LDA run on monoclinic SnSSe [Cm], sheet, 2 monolayers (remark: doubtful) finished: ionization energy = 6.20 eV
r²SCAN run on BeSnP₂, (110) film, ≈10-Å-thick layer with the outermost P substituted by As, indices in the ordered crystal's lattice basis finished: electron affinity = 4.56 eV
rSCAN run on tetragonal Zn₂TeS [P4̄m2] finished: energy of mixing from ZnTe and ZnS in the F-43m structure = 69.07 meV/atom
rVV10 run on Ru2Cl3Br3 [Amm2], Pt substituting for Ru, 1 in 8 (remark: doubtful) finished: density of states within about 0.4 eV of the Fermi level = 0.584 states/eV per atom